First-principles data

With HSE06, we obtain for Ga on Al's site next to Li on Al's site in wurtzite AlN [P63mc] (charge +1, spin 3/2, about Cs symmetry, nucleus: Li with 4 N at 2.01 to 2.10 Å, part of the defect, 2.09 Å from the atom with the most spin) a d-orbital spin population in the atom's PAW sphere of 0.001 electrons.
With PBEsol + harmonic transition-state theory on rescaled r2SCAN geometries and vibrations, we obtain for N_i migration in cubic RuTi [Pm-3m] (at 1 bar N2, assuming a dilute solution and no compound formation) (remark: not checked against measurements; beyond the dilute limit, so only a formal value) a log₁₀ of the permeability Φ (atoms m⁻¹ s⁻¹) at 100 °C of -2.6 and a log₁₀ of the permeability Φ (atoms m⁻¹ s⁻¹) at 400 °C of 6.6.
Calculations on initially clean amorphous Al2O3 with 14.4 O atoms per nm² replaced by S (surface area of 1.11 nm² per cell) with HSE06//r2SCAN+rVV10 (remark: a rebuilt layer, which a real surface needn't reach; one patch of a glass that a learned potential made; the slab may be too thin) yield a ΔV_vac relative to the unmodified surface, referenced to the bulk-like potential in the slab interior of 1.15 eV.
Calculations on a C atom (in C6H18N3Sn; bonded to 3 H and N; one of 6 alike) of the adsorbed product of the step Sn(NMe2)4 → Sn(NMe2)3* + NMe2* on bare wurtzite ZnO(10-10) (coverage 0.75 per nm²) with HSE06 ΔSCF on r2SCAN+rVV10 geometries (remark: not checked against measurements; the product may have lower forms) yield a C 1s core-level shift (CLS) referenced to C with 3 H and one N as bonded neighbors in the isolated Sn(NMe2)4 molecule of 0.41 eV.
With r2SCAN on r2SCAN+rVV10 geometries, we obtain for an N atom (in C8H17N2Ni; bonded to 2 C and Ni; accepting an H bond from O; one of 2 alike) of the adsorbed product of the step O-H* + Ni(iPr-amd)2 → O-Ni(iPr-amd)* + HiPr-amd (iPr-amd = N,N'-diisopropylacetamidinato) on α-cristobalite SiO2(101) with 4.9 single silanols per nm² (coverage 0.61 per nm²) (remark: the product may have lower forms) an initial-state Bader charge of N (no core hole) of -1.28 e, a q_Bader(N) with the core hole (hole charge included) of -1.21 e, an adsorbate Bader electron gain in the core-hole state (overstates charge transfer) of 0.18 and a highest minus lowest initial-state N 1s core-level shift (CLS) among like atoms of 0.30 eV.
With PW6B95-D3(BJ)//ωB97X-D3(BJ), we obtain for the protonolysis reaction RhCl3 + (CH3)2NNH2 → Rh(CH3N(CH3)NH)Cl2 + HCl in the gas phase (remark: the same calculation in ωB97M-V missed its lab check on transition metals' reaction enthalpies; a ground state's spin is unsure) a ΔH of reaction at 298 K of -107.8 kJ/mol.
With optB88-vdW//rev-vdW-DF2, we obtain for the reaction Ru(Me-amd)2(CO)2* → Ru(Me-amd)2(CO)* + CO* on Ru(0001) precovered with 23.9 B per nm² (1.59 nm² cell, Me-amd: N,N'-dimethylacetamidinate) (remark: the same calculation in rev-vdW-DF2 missed its lab check on clean surfaces' barriers; the surface itself rearranges; the barrier may be too high, as the path starts above the reactants' lowest state; the search may have missed a lower arrangement of the layer) a reaction barrier measured from the adsorbed reactant of 2.83 eV.
Calculations on a silicon vacancy adjacent to a carbon-on-silicon antisite defect in 4H-CSi (hexagonal–hexagonal Si site pair, spin magnetic moment per defect of 1 μB at charge +1 and 0 μB at charge 0) with DD-r2SCAN (remark: the same atoms are lower as another defect; may be a broken-symmetry spin state; the spin is unsure; such values missed their lab check) yield an emission FWHM at 0 K for electron capture in charge state +1 of 0.59 eV.
With ωB97M-V/SMD//B3LYP-D4, we obtain for Si-Ge bond breaking by OH⁻(aq) in SiGe modeled as a SiH2(GeH3)-GeH3 cluster (1 M etchant, 4 more waters treated explicitly, associative channel) (remark: this method missed its lab check; the change with temperature is unreliable; ωB97M-V's barriers for Ge and SiGe are far above those from measured etch rates) a Gibbs free energy barrier at 80 °C (largest rise from the reactants or any preceding minimum) of 61.5 kJ/mol and a common logarithm of the transition-state theory (TST) rate per bond per second in 1 molar etchant at 80 °C of 3.8.
Calculations on a Ga vacancy near the HfO2/GaN(0001) interface (interface 1: Ga-polar GaN(0001) against HfO2, site 3.5 Å into GaN with 4 N neighbours) with HSE06 (remark: one site in one model; a metastable level; the defect moves or rebonds away from this site; includes a wider rearrangement of the stack; this method missed its lab check) yield a +2/+1 CTL relative to the GaN VBM of 2.36 eV, an Ec − E(+2/+1), GaN of 0.85 eV, an Et − Ev (+2/+1), a-HfO2 of 3.45 eV, an energy from the +2/+1 transition level up to the amorphous HfO2 CBM of 2.11 eV and a +2/-1 CTL relative to the GaN VBM of 1.72 eV.
Calculations on a regular Si atom (as a self-trapping site) near the interface of HfO2/SiO2 on Si(001) (2.5 Å into the amorphous SiO2 from interface 4, the lower (001) face of Si against SiO2, at a site bonded to 4 O, Fermi level at the VBM of Si) with HSE06 (remark: one site in one model; not checked against measurements) yield an E_form in charge state q = 0, referenced to the as-built neutral configuration of 0.00 eV.
With HSE06 on r2SCAN geometries, we obtain for an O atom (neighbours Ga at 1.85 Å (which has 4 O), Ga at 1.87 Å (4 O), Zn at 2.00 Å (4 O); 2.5 Å from the defect) at an O vacancy holding one H (charge +1; as H on metal; the missing O was bonded to 2 Ga and 1 Zn; nearest metals Ga at 1.7 Å, Zn at 2.0 Å, Ga at 2.5 Å, Ga at 2.8 Å and Ga at 3.2 Å) in amorphous ternary oxide containing gallium and zinc in a mole ratio of 5 to 1 (remark: such values missed their lab check; a learned potential made the glass) a nuclear quadrupole coupling constant C_Q of ¹⁷O of 5.75 MHz and a quadrupolar asymmetry parameter ηQ of 0.45.
Calculations on the band of the antisymmetric Mo-O stretch of O bonded to Mo and W (mixed with the W-O stretch of O bonded to Mo and W; one mode per cell) at the reacting site after the step MoO2Cl2 → MoO2Cl* + Cl* on bare monoclinic WO3(001) (1.1 nm² cell) with r2SCAN+rVV10 (remark: such values missed their lab check in r2SCAN+rVV10; the product may have lower forms; less sure, as it couples to atoms that were held) yield a harmonic vibrational wavenumber ν̃ of 791 cm⁻¹.
Calculations on a fluorine dopant on an oxygen site adjacent to a carbon dopant on an oxygen site in bixbyite In2O3 (defect charge -1, C1 point symmetry) with RPBE at r2SCAN's lattice yield a ⟨d(C–In)⟩ over 4 In neighbors of the defect C of 2.125 angstrom and a ⟨d(F–In)⟩ over 2 In neighbors of the defect F of 2.225 angstrom.
With PBE0-D3(BJ)//ωB97X-D3(BJ), we obtain for the protonolysis reaction WBr5 + CH3CH(CH3)OH → W(CH3CH(CH3)O)Br4 + HBr in the gas phase (remark: the same calculation in ωB97M-V missed its lab check on transition metals' reaction enthalpies; strong spin-orbit coupling is left out) a ΔH of reaction at 298 K of -48.5 kJ/mol.
With PBEsol on HSE06 geometries, we obtain for a palladium dopant on a hafnium site in m-HfO2 (charge +2, spin 1, about C1 symmetry, nucleus: Pd with 6 O at 1.94 to 2.10 Å, part of the defect, 2.0 Å from the atom with the most spin) a spin density integrated over the atom's Voronoi cell of 0.151 electrons.